a mean-field microkinetic model on r²SCAN+rVV10//rev-vdW-DF2 (worse than guessing on published processes) gives Ru(hfac)2(CO)₂/H₂ thermal ALD of Ru on Ru(0001) (doses: 10 Pa for 2 s then 100 Pa for 10 s, with 5 s purges, hfac: hexafluoroacetylacetonate) (remark: this model missed its lab check; the model has no sink for the precursor's carbon, so any that stays limits growth; self-limited growth, with solid C favoured) a net number of Ru atoms deposited per unit area per cycle at 200 °C of 0.59 atoms/nm².